{"compound": "CaMgIn", "space_group": "I4/mmm", "system": "neutral H interstitial, 30-atom cell, from the pure elements", "method": "LDA", "remark": "doubtful: it includes the strain energy of another functional's geometry", "formation enthalpy [eV]": -0.16}
{"compound": "rhombohedral Ba2Mg17", "space_group": "R-3m, #166", "system": "neutral v_Mg (10-fold site), 38-atom supercell, Ba-rich conditions", "method": "r2SCAN", "formation enthalpy [eV]": 1.02}
{"compound": "tetragonal Ca4Ni3Bi8", "space_group": "P-4m2, #115", "system": "neutral v_Ca (11-fold site), 30-atom supercell, referenced to the pure elements", "method": "MACE-MPA-0 (machine-learned potential)", "formation enthalpy [eV]": 2.34}
{"compound": "tetragonal La2Pt2Pd4B", "space_group": "I4/mmm, #139", "system": "neutral v_La, 36-atom supercell, referenced to the pure elements", "method": "r2SCAN", "formation enthalpy [eV]": 3.36}
{"compound": "monoclinic ZnIn2GeO6", "space_group": "C2/m, #12", "system": "neutral Ge_In, 40-atom supercell, referenced to the pure elements", "method": "LDA", "remark": "doubtful: it includes the strain energy of another functional's geometry", "formation enthalpy [eV]": 1.12}
{"compound": "hexagonal Ti3Cu4Si2", "space_group": "P-62m, #189", "system": "neutral Ti_Cu (12-fold site), 27-atom supercell, referenced to the pure elements", "method": "vdW-DF-cx", "remark": "doubtful: it includes the strain energy of another functional's geometry", "formation enthalpy [eV]": 0.62}
{"compound": "Al7As6Sb", "space_group": "R3m", "system": "neutral As interstitial, 42-atom cell, from the pure elements", "method": "MACE-MPA-0 (machine-learned potential)", "formation enthalpy [eV]": 2.21}
{"compound": "Cu9Al2Ge", "space_group": "P4/mmm", "system": "neutral Ge-on-Cu antisite (site 2 of 4), 48-atom cell, from the pure elements", "method": "r2SCAN", "formation enthalpy [eV]": 0.89}
{"compound": "trigonal Ti4Si2CN", "space_group": "P-3m1, #164", "system": "neutral v_Ti (next to 3 N), 32-atom supercell, referenced to the pure elements", "method": "PET-OMat-S (machine-learned potential)", "formation enthalpy [eV]": 3.14}
{"compound": "hexagonal Zr2PtPdGa2", "space_group": "P-6m2, #187", "system": "neutral v_Zr, 36-atom supercell, referenced to the pure elements", "method": "HSE06", "remark": "doubtful: it includes the strain energy of another functional's geometry", "formation enthalpy [eV]": 2.38}
{"compound": "hexagonal Ti4BiN2S", "space_group": "P-6m2, #187", "system": "neutral Ti_Bi, 32-atom supercell, referenced to the pure elements", "method": "PET-OMat-S (machine-learned potential)", "formation enthalpy [eV]": -0.34}
{"compound": "monoclinic InGaSb2", "space_group": "Pm, #6", "system": "neutral v_Sb (site 2 of 6), 24-atom supercell, referenced to the pure elements", "method": "r2SCAN+SOC", "formation enthalpy [eV]": 2.38}
{"compound": "tetragonal MgCdO2", "space_group": "I-42d, #122", "system": "neutral v_Mg, 32-atom supercell, referenced to the pure elements", "method": "SevenNet-l3i5 (machine-learned potential)", "formation enthalpy [eV]": 7.87}
{"compound": "monoclinic Cd5ZnS4Se2", "space_group": "Cm, #8", "system": "neutral v_Cd (site 4 of 5), 24-atom supercell, referenced to the pure elements", "method": "MACE-MPA-0 (machine-learned potential)", "formation enthalpy [eV]": 2.82}
{"compound": "tetragonal K2TiFeO6", "space_group": "P4mm, #99", "system": "neutral v_O (next to 1 Ti), 40-atom supercell, referenced to the pure elements", "method": "PBEsol", "formation enthalpy [eV]": 1.01}
{"compound": "rhombohedral CsRb2YI6", "space_group": "R3, #146", "system": "neutral Cs_Rb (site 2 of 2), 30-atom supercell, referenced to the pure elements", "method": "LDA", "remark": "doubtful: it includes the strain energy of another functional's geometry", "formation enthalpy [eV]": -0.21}
{"compound": "tetragonal Mn2Au9Ag", "space_group": "P4/mmm, #123", "system": "neutral Mn_Au (site 1 of 4), 24-atom supercell, referenced to the pure elements", "method": "r2SCAN", "remark": "not the ground state", "formation enthalpy [eV]": -0.58}
{"compound": "orthorhombic CuFe2Ge2", "space_group": "Pmma, #51", "system": "neutral Fe_Ge (6-fold site), 30-atom supercell, referenced to the pure elements", "method": "PET-OMat-S (machine-learned potential)", "formation enthalpy [eV]": 0.93}
{"compound": "monoclinic FeCoNiB3", "space_group": "Cm, #8", "system": "neutral v_Ni (site 2 of 2), 36-atom supercell, referenced to the pure elements", "method": "r2SCAN", "formation enthalpy [eV]": 1.76}
{"compound": "cubic NbRu2Fe", "space_group": "Fm-3m, #225", "system": "neutral Nb_Ru, 32-atom supercell, referenced to the pure elements", "method": "SevenNet-l3i5 (machine-learned potential)", "formation enthalpy [eV]": 0.16}
{"compound": "tetragonal La3Si2N3O4", "space_group": "I-4m2, #119", "system": "neutral Cu_i, 60-atom supercell, referenced to the pure elements", "method": "HSE06", "remark": "doubtful: it includes the strain energy of another functional's geometry", "formation enthalpy [eV]": 5.42}
{"compound": "Sn3Si4C3", "space_group": "Cm", "system": "neutral Sn vacancy (site 1 of 3), 30-atom cell, from the pure elements", "method": "PBEsol", "remark": "doubtful: a label or description may not fit the structure that was computed", "formation enthalpy [eV]": -1.55}
{"compound": "tetragonal Sr3Ru4Sn4", "space_group": "I-42m, #121", "system": "neutral v_Ru, 33-atom supercell, referenced to the pure elements", "method": "r2SCAN+SOC", "remark": "doubtful: it includes the strain energy of another functional's geometry", "formation enthalpy [eV]": 0.80}
{"compound": "SrRuP", "space_group": "P4/nmm", "system": "neutral P vacancy, 24-atom cell, from the pure elements", "method": "PBEsol", "formation enthalpy [eV]": 4.89}
{"compound": "monoclinic SrMg6La5", "space_group": "C2/m, #12", "system": "neutral v_La (site 2 of 3), 24-atom supercell, referenced to the pure elements", "method": "HSE06", "remark": "doubtful: it includes the strain energy of another functional's geometry", "formation enthalpy [eV]": 1.96}
{"compound": "tetragonal Sr3Ir4Sn4", "space_group": "I-42m, #121", "system": "neutral Sn_Sr, 33-atom supercell, referenced to the pure elements", "method": "MS-PBEl", "remark": "doubtful: it includes the strain energy of another functional's geometry", "formation enthalpy [eV]": 2.29}
{"compound": "MgCrPd6", "space_group": "P4/mmm", "system": "neutral H interstitial, 32-atom cell, from the pure elements", "method": "PBEsol", "formation enthalpy [eV]": -0.37}
{"compound": "tetragonal Sr4RuFe3O12", "space_group": "P4/mmm, #123", "system": "neutral B_i, 40-atom supercell, referenced to the pure elements", "method": "PBEsol", "remark": "doubtful: the cells may be in different spin or electronic states, so their differences needn't come from the stated change", "formation enthalpy [eV]": 0.39}
{"compound": "trigonal silicon monophosphide", "space_group": "P-3m1, #164", "system": "neutral Si_i, 36-atom supercell, P-rich conditions", "method": "r2SCAN-L", "remark": "doubtful: it includes the strain energy of another functional's geometry", "formation enthalpy [eV]": 3.59}
{"compound": "tetragonal MgSc2Zn", "space_group": "P4/mmm, #123", "system": "neutral Zn_Sc, 32-atom supercell, referenced to the pure elements", "method": "PET-OMat-S (machine-learned potential)", "formation enthalpy [eV]": 0.37}
{"compound": "tetragonal YCuSi", "space_group": "P4/nmm, #129", "system": "neutral v_Si, 24-atom supercell, referenced to the pure elements", "method": "r2SCAN+SOC", "formation enthalpy [eV]": 2.96}
{"compound": "monoclinic Mg2CdZnO4", "space_group": "Cm, #8", "system": "neutral Cd_Zn, 32-atom supercell, referenced to the pure elements", "method": "r2SCAN", "formation enthalpy [eV]": 1.14}